Computed values

compound	symmetry	theory	remark	enthalpy of formation [eV atom⁻¹]
Nb3Ta3C2N4	Cm	PET-OMat-S (machine-learned potential)	-	-0.84
PdGe	P213	revPBE	doubtful: it includes the strain energy of another functional's geometry	-0.33
Ni3FeB4	Pm	DFT (PBE)	doubtful: it includes the strain energy of another functional's geometry	-0.31
ordered Ge0.75Si0.25	P-4m2	AM05	doubtful: it includes the strain energy of another functional's geometry	0.02
NbHfCN	P3m1	DFT (r2SCAN)	-	-1.26
GaIn2AlTe4	I222	PET-MAD-S 1.6 (machine-learned potential)	-	-0.23
RbSrAu10	P6/mmm	AM05	doubtful: it includes the strain energy of another functional's geometry	-0.26
delafossite CoPdO2	R-3m	DFT (PBEsol)	-	-0.93